First-principles data

formula & symmetry & method & remark & v$_{t}$ (polycrystal) [km/s] & Debye temperature from elastic constants [K] \\
\hline
BaLaMg5Si3 & Imm2 & MACE-MPA-0 (machine-learned potential) & - & 3.110 & 354.4 \\
Y$_{3}$MnAl$_{3}$Ge$_{2}$ & P-62m & PBEsol & not the ground state & 3.640 & 447.9 \\
Cd5SSeTe3 & Cm, No. 8 & PBEsol & - & 1.618 & 172.9 \\
Zr8Cr2FePt & C222 & MACE-MPA-0 (machine-learned potential) & - & 1.498 & 187.5 \\
ZrTiNb$_{2}$Si$_{8}$ & C222 & PET-OMat-S (machine-learned potential) & - & 4.765 & 634.0 \\
AgPt3Cu2Al10 & Amm2 & MACE-MPA-0 (machine-learned potential) & - & 1.738 & 237.2 \\
Al$_{2}$SSe$_{2}$ & Imm2 & PBEsol & - & 2.423 & 278.5 \\
AgCuGa$_{2}$TeSe$_{3}$ & P1 & r2SCAN & - & 2.034 & 233.2 \\
CoIrAl$_{2}$O$_{8}$ & Immm & MACE-MPA-0 (machine-learned potential) & - & 3.431 & 533.1 \\
BaCuCrAs2 & I-4m2 & PBEsol & - & 2.209 & 266.5 \\
Fe2Pd2Ni3Pt3 & P1 & PET-OMat-S (machine-learned potential) & - & 2.322 & 321.0 \\
DyY$_{2}$PdIn$_{5}$ & Amm2 & MACE-MPA-0 (machine-learned potential) & - & 2.062 & 235.1 \\
Ti$_{3}$Rh$_{3}$Pt$_{3}$CuPd$_{2}$ & P-1 & r2SCAN & - & 2.966 & 405.9 \\
SrCa3MgZn3 & Fmmm & MACE-MPA-0 (machine-learned potential) & - & 2.303 & 250.7 \\
V$_{6}$TeSe & Pm-3 & r2SCAN & - & 3.733 & 514.8 \\
Cu$_{4}$Mg$_{2}$SiGeSe$_{7}$S & Pm & PET-OMAD-S+D3(BJ) (machine-learned potential) & - & 2.060 & 251.7 \\
Ag$_{3}$ScAl$_{2}$O$_{6}$ & C2/m & MACE-MPA-0+D3(BJ) (machine-learned potential) & - & 3.252 & 472.7 \\
Sc$_{8}$Si$_{4}$CN & Cmmm & MACE-MPA-0 (machine-learned potential) & - & 4.231 & 533.1 \\
Hg$_{2}$Zn$_{4}$S$_{2}$Te$_{3}$Se & Cm & Stillinger-Weber (force field) & - & 2.016 & 227.4 \\
Zn$_{6}$SiGe$_{2}$O$_{12}$ & P1 & rigid-ion Morse (force field) & - & 2.694 & 385.7 \\
Cd$_{3}$HgSSe$_{3}$ & Amm2 & r2SCAN & - & 1.598 & 176.2 \\
Zr$_{6}$FeGaSn & P-6 & PET-OMat-S (machine-learned potential) & - & 2.614 & 316.4 \\
Y$_{2}$Au$_{2}$SiGe & Cm & PBEsol & - & 2.397 & 293.2 \\
Lu$_{3}$NiGa$_{2}$In$_{2}$Ge & Amm2 & PET-OMat-S (machine-learned potential) & - & 2.301 & 279.0 \\